Simulation summary

TiN(001)/m-HfO$_2$(010)/TiN(001) (+3.7 O/nm²), Si on Hf's site (3.6 Å into the monoclinic HfO2(010) from the electrode's outer plane; nearest its centre are Si at 0.0 Å, O at 1.6 Å and O at 1.6 Å) in a stack / PBEsol on r2SCAN geometries (remark: atoms' shifts narrowly missed their lab check; one small model of the interface; includes a wider rearrangement of the stack) / initial-state O 1s core-level shift (CLS) in binding energy due to the defect for a single atom at 1.6 Å from its centre (lower in value of 2 inequivalent sites there): 0.23 eV / initial-state O 1s BE shift due to the defect for the atom with the higher of 2 distinct values 1.6 Å from its center: 0.39 eV / defect-induced initial-state O 1s binding-energy shift averaged over 2 atoms 1.7 Å from the defect center: 0.50 eV / defect-induced O 1s core-level binding energy shift (initial-state approximation, single atom at 3.0 Å from the defect centre, 3rd highest in value of 3 groups there): -0.45 eV / initial-state O 1s core-electron binding energy shift (ΔCEBE) induced by the defect on one atom lying 3.0 Å from its centre, the 2nd of 3 classes at that radius from highest to lowest value: -0.13 eV / defect-induced O 1s core-level binding energy shift (initial-state approximation, single atom at 3.0 Å from the defect centre, highest-valued of 3 groups there): 0.09 eV
Al$_2$O$_3$ on (0001) GaN, N vacancy (charge +1; 1.5 Å into the GaN from the interface at the Ga face (0001) of GaN; nearest its centre are O at 0.1 Å, Ga at 2.0 Å and Ga at 2.0 Å) in a stack / PBEsol on HSE06 geometries (remark: atoms' shifts narrowly missed their lab check; one small model of the interface; the glass has partly ordered; includes a wider rearrangement of the stack; atoms move off their sites) / change in initial-state O 1s binding energy caused by the defect at one atom 0.1 Å from its centre: 1.50 eV / initial-state Ga 2p core-level shift (CLS) in binding energy due to the defect for a single atom at 2.0 Å from its centre (lower in value of 2 inequivalent sites there): 0.42 eV / initial-state Ga 2p BE shift due to the defect for the atom with the higher of 2 distinct values 2.0 Å from its center: 0.52 eV / defect-induced initial-state Ga 2p binding-energy shift averaged over 2 atoms 2.1 Å from the defect center: 0.44 eV / change in initial-state O 1s binding energy caused by the defect at one atom 3.1 Å from its centre: 0.08 eV / initial-state N 1s core-level shift (CLS) in binding energy due to the defect for a single atom at 3.1 Å from its centre (lower in value of 2 inequivalent sites there): 0.15 eV
amorphous Al$_2$O$_3$/amorphous SiO$_2$ heterostructure, interstitial O (charge +1; spin moment 1 μB; 0.1 Å into the amorphous Al2O3 from the interface; nearest its centre are O at 0.0 Å, O at 1.3 Å and Al at 1.8 Å) in a stack / PBEsol on HSE06 geometries (remark: atoms' shifts narrowly missed their lab check; one small model of the interface; a lower structure may be missing) / change in initial-state O 1s binding energy caused by the defect at one atom 1.3 Å from its centre: 5.18 eV / change in initial-state Al 2p binding energy caused by the defect at one atom 1.8 Å from its centre: 0.97 eV / change in initial-state Si 2p binding energy caused by the defect at one atom 2.4 Å from its centre: 1.54 eV / defect-induced O 1s core-level binding energy shift (initial-state approximation, single atom at 2.6 Å from the defect centre, 3rd highest in value of 3 groups there): 0.90 eV / initial-state O 1s core-electron binding energy shift (ΔCEBE) induced by the defect on one atom lying 2.6 Å from its centre, the 2nd of 3 classes at that radius from highest to lowest value: 1.13 eV / defect-induced O 1s core-level binding energy shift (initial-state approximation, single atom at 2.6 Å from the defect centre, highest-valued of 3 groups there): 1.27 eV
amorphous HfO$_2$/amorphous InGaZnO$_4$ heterostructure, Si on Ga's site with added H (charge +2; 2.6 Å into the amorphous InGaZnO4 from the interface; nearest its centre are O at 0.9 Å, H at 1.3 Å and Si at 1.3 Å) in a stack / PBEsol on HSE06 geometries (remark: atoms' shifts narrowly missed their lab check; one small model of the interface; includes a wider rearrangement of the stack) / change in initial-state O 1s binding energy caused by the defect at one atom 0.9 Å from its centre: 0.54 eV / change in initial-state O 1s binding energy caused by the defect at one atom 2.0 Å from its centre: 1.05 eV / change in initial-state O 1s binding energy caused by the defect at one atom 2.1 Å from its centre: 0.87 eV / change in initial-state O 1s binding energy caused by the defect at one atom 2.6 Å from its centre: 0.61 eV / change in initial-state O 1s binding energy caused by the defect at one atom 2.7 Å from its centre: 0.93 eV / initial-state Zn 2p core-level shift (CLS) in binding energy due to the defect for a single atom at 2.8 Å from its centre (lower in value of 2 inequivalent sites there): -0.21 eV
amorphous La2O3 on amorphous HfO2, O vacancy (charge +1; spin moment 1 μB; 3.5 Å into the amorphous La2O3 from the interface; nearest its centre are O at 2.4 Å, La at 2.5 Å and La at 2.5 Å) in a stack / PBEsol on HSE06 geometries (remark: atoms' shifts narrowly missed their lab check; one small model of the interface) / change in initial-state O 1s binding energy caused by the defect at one atom 2.4 Å from its centre: 0.18 eV / initial-state La 3d core-level shift (CLS) in binding energy due to the defect for a single atom at 2.5 Å from its centre (lower in value of 2 inequivalent sites there): 0.14 eV / initial-state La 3d BE shift due to the defect for the atom with the higher of 2 distinct values 2.5 Å from its center: 0.26 eV / change in initial-state La 3d binding energy caused by the defect at one atom 2.7 Å from its centre: 0.19 eV / change in initial-state O 1s binding energy caused by the defect at one atom 2.7 Å from its centre: 0.13 eV / change in initial-state La 3d binding energy caused by the defect at one atom 2.8 Å from its centre: 0.06 eV
amorphous HfO$_2$/amorphous In$_3$GaZn$_2$O$_8$ heterostructure, interstitial H (charge +1; 6.2 Å into the amorphous In3GaZn2O8 from the interface; nearest its centre are H at 0.0 Å, O at 1.0 Å and O at 1.4 Å) in a stack / PBEsol on HSE06 geometries (remark: atoms' shifts narrowly missed their lab check; one small model of the interface) / change in initial-state O 1s binding energy caused by the defect at one atom 3.8 Å from its centre: 0.19 eV / change in initial-state O 1s binding energy caused by the defect at one atom 3.9 Å from its centre: 0.14 eV / change in initial-state In 3d binding energy caused by the defect at one atom 3.9 Å from its centre: 0.13 eV
amorphous ZrO$_2$/amorphous Al$_2$O$_3$ heterostructure, O vacancy (charge +2; 0.5 Å into the amorphous Al2O3 from the interface; nearest its centre are O at 1.5 Å, Al at 2.0 Å and O at 2.0 Å) in a stack / PBEsol on HSE06 geometries (remark: atoms' shifts narrowly missed their lab check; one small model of the interface; includes a wider rearrangement of the stack) / defect-induced O 1s core-level binding energy shift (initial-state approximation, single atom at 3.3 Å from the defect centre, highest-valued of 3 groups there): 0.27 eV / change in initial-state O 1s binding energy caused by the defect at one atom 3.5 Å from its centre: 0.31 eV / change in initial-state Zr 3d binding energy caused by the defect at one atom 3.6 Å from its centre: 0.50 eV / change in initial-state O 1s binding energy caused by the defect at one atom 3.6 Å from its centre: 0.39 eV / change in initial-state O 1s binding energy caused by the defect at one atom 3.7 Å from its centre: 0.07 eV
HfO$_2$/SiO$_2$/Si(001), O vacancy (charge 0; 1.6 Å into the amorphous HfO2 from the SiO2/HfO2 interface nearest the channel's upper face; nearest its centre are O at 1.4 Å, O at 1.6 Å and Hf at 2.0 Å) in a stack / PBEsol on HSE06 geometries (remark: atoms' shifts narrowly missed their lab check; one small model of the interface; atoms move off their sites; the defect has rebonded away from its first site) / change in initial-state O 1s binding energy caused by the defect at one atom 2.7 Å from its centre: 0.18 eV / change in initial-state O 1s binding energy caused by the defect at one atom 2.9 Å from its centre: 0.06 eV / change in initial-state O 1s binding energy caused by the defect at one atom 3.0 Å from its centre: -0.13 eV / change in initial-state Si 2p binding energy caused by the defect at one atom 3.0 Å from its centre: 0.09 eV / initial-state O 1s core-level shift (CLS) in binding energy due to the defect for a single atom at 3.1 Å from its centre (lower in value of 2 inequivalent sites there): -0.08 eV / initial-state O 1s BE shift due to the defect for the atom with the higher of 2 distinct values 3.1 Å from its center: 0.22 eV
SiO$_2$ on (1$\bar{1}$00) 4H-SiC, interstitial C (charge +2; 5.2 Å into the amorphous SiO2 from the interface; nearest its centre are C at 0.0 Å, O at 1.1 Å and Si at 2.0 Å) in a stack / PBEsol on HSE06 geometries (remark: atoms' shifts narrowly missed their lab check; one small model of the interface; atoms move off their sites) / initial-state O 1s BE shift due to the defect for the atom with the higher of 2 distinct values 3.9 Å from its center: 0.89 eV / change in initial-state O 1s binding energy caused by the defect at one atom 4.0 Å from its centre: 0.79 eV / change in initial-state O 1s binding energy caused by the defect at one atom 4.1 Å from its centre: 0.71 eV
amorphous Al$_2$O$_3$/amorphous InGaZnO$_4$ heterostructure, O vacancy with added S (charge +2; 5.6 Å into the amorphous Al2O3 from the interface; nearest its centre are S at 0.0 Å, O at 1.6 Å and Al at 2.3 Å) in a stack / PBEsol on HSE06 geometries (remark: atoms' shifts narrowly missed their lab check; one small model of the interface; includes a wider rearrangement of the stack) / initial-state O 1s core-electron binding energy shift (ΔCEBE) induced by the defect on one atom lying 3.3 Å from its centre, the 2nd of 3 classes at that radius from highest to lowest value: 0.71 eV / defect-induced O 1s core-level binding energy shift (initial-state approximation, single atom at 3.3 Å from the defect centre, highest-valued of 3 groups there): 1.02 eV / change in initial-state Al 2p binding energy caused by the defect at one atom 3.3 Å from its centre: 0.48 eV
amorphous Hf$_{0.5}$Zr$_{0.5}$O$_2$/amorphous SiO$_2$ heterostructure, O vacancy (charge +2; 2.7 Å into the amorphous Hf0.5Zr0.5O2 from the interface; nearest its centre are O at 1.5 Å, O at 1.7 Å and Zr at 1.8 Å) in a stack / PBEsol on HSE06 geometries (remark: atoms' shifts narrowly missed their lab check; one small model of the interface; includes a wider rearrangement of the stack; atoms move off their sites) / change in initial-state O 1s binding energy caused by the defect at one atom 1.5 Å from its centre: 0.49 eV / change in initial-state O 1s binding energy caused by the defect at one atom 1.7 Å from its centre: 0.51 eV / change in initial-state Zr 3d binding energy caused by the defect at one atom 1.8 Å from its centre: 0.23 eV / change in initial-state Hf 4f binding energy caused by the defect at one atom 2.3 Å from its centre: 0.11 eV / initial-state O 1s core-level shift (CLS) in binding energy due to the defect for a single atom at 2.4 Å from its centre (lower in value of 2 inequivalent sites there): 0.50 eV / initial-state O 1s BE shift due to the defect for the atom with the higher of 2 distinct values 2.4 Å from its center: 0.95 eV
amorphous Al$_2$O$_3$/amorphous InGaZn$_4$O$_7$ heterostructure, Sn on Zn's site with added H (charge +1; 6.2 Å into the amorphous InGaZn4O7 from the interface; nearest its centre are O at 1.4 Å, O at 1.6 Å and H at 1.7 Å) in a stack / PBEsol on HSE06 geometries (remark: atoms' shifts narrowly missed their lab check; one small model of the interface; includes a wider rearrangement of the stack) / change in initial-state O 1s binding energy caused by the defect at one atom 1.4 Å from its centre: 0.62 eV / change in initial-state O 1s binding energy caused by the defect at one atom 1.6 Å from its centre: 0.73 eV / change in initial-state Zn 2p binding energy caused by the defect at one atom 2.2 Å from its centre: 0.58 eV / change in initial-state O 1s binding energy caused by the defect at one atom 2.6 Å from its centre: 0.94 eV / change in initial-state Zn 2p binding energy caused by the defect at one atom 2.8 Å from its centre: 0.40 eV / change in initial-state Zn 2p binding energy caused by the defect at one atom 2.9 Å from its centre: 0.51 eV